{"formula": "ordered Zn0.5Cd0.5TiCSe", "sg": "Pmm2, no. 25", "case": "superlattice period 1 + 1", "xc": "DFT (PBE)", "enthalpy of formation [eV atom⁻¹]": -0.15}
{"formula": "GaS", "case": "2D form", "xc": "HSE03", "IP [eV]": 6.74}
{"formula": "BiInSeTe2", "case": "2D form, bilayer, 180° twist, Te on top of Se", "xc": "SCAN", "remark": "doubtful", "IP [eV]": 5.67}
{"formula": "ideal β-cristobalite GeO2", "sg": "Fd-3m", "xc": "DFT-LDA", "calculated density [g/cm³]": 2.826, "average nearest-neighbor distance [angstrom]": 1.709, "unit cell dimension a [angstrom]": 7.893, "average distance from Ge to its 4 nearest neighbors [angstrom]": 1.709, "measured": "GeO2 (phase not stated): density = 4.28 g/cm³"}
{"formula": "WTe2", "case": "2D form, bilayer, 0° twist, Te atop Te", "xc": "rev-vdW-DF2", "IP [eV]": 4.93}
{"formula": "AuCuPd", "sg": "P2/m, no. 10", "case": "superlattice period 1 + 1", "xc": "r2SCAN meta-GGA", "enthalpy of formation [eV atom⁻¹]": -0.07}
{"formula": "IrPd", "sg": "Pmmm, no. 47", "case": "superlattice period 3 + 3", "xc": "PET-OMAD-S (machine-learned potential)", "compression modulus [GPa]": 263}
{"formula": "ordered Zr0.5Ti0.5Si0.5Ge0.5", "sg": "P21, no. 4", "case": "superlattice period 2 + 2", "xc": "PW91", "density of electronic states g(E) within roughly 0.4 eV on either side of the Fermi level [states/eV per atom]": 0.401}
{"formula": "Ti2NbVCr2N6", "sg": "P3m1, no. 156", "case": "superlattice period 1 + 1", "xc": "DFT-LDA", "calculated bandgap [eV]": 0.00}
{"formula": "RbAgY2F8", "sg": "P21/m, no. 11", "case": "superlattice period 2 + 2", "xc": "DFT (PBEsol)", "volume [Å³/atom]": 15.5}
{"formula": "Mg3In3SiGe", "sg": "P1, no. 1", "case": "superlattice period 2 + 2", "xc": "RPBE", "enthalpy of formation [eV atom⁻¹]": 0.04}
{"formula": "SrLaGe4", "sg": "P6/mmm, no. 191", "case": "superlattice period 1 + 1", "xc": "r2SCAN meta-GGA", "density of electronic states g(E) within roughly 0.4 eV on either side of the Fermi level [states/eV per atom]": 0.463}
{"formula": "ScNbSi2", "sg": "Pmn21, no. 31", "xc": "optB88-vdW", "calculated bandgap [eV]": 0.00}
{"formula": "Fe2MnCoB4", "sg": "Pm, no. 6", "case": "superlattice period 2 + 2", "xc": "PET-OMat-S (machine-learned potential)", "volume [Å³/atom]": 8.0}
{"formula": "CoIr", "sg": "P-6m2", "case": "1 + 1 superlattice", "xc": "SevenNet-l3i5 (machine-learned potential)", "remark": "not the ground state", "volume [Å³/atom]": 12.7}
{"formula": "Ru4Ir2CoNi", "sg": "P4/mmm, no. 123", "case": "superlattice period 1 + 1", "xc": "DFT (PBE)", "calculated density [g/cm³]": 14.20, "average nearest-neighbor distance [angstrom]": 2.630, "unit cell dimension a [angstrom]": 3.719, "unit cell dimension c [angstrom]": 7.665, "average distance from Co to its 12 nearest neighbors [angstrom]": 2.648, "average distance from Ni to its 12 nearest neighbors [angstrom]": 2.665}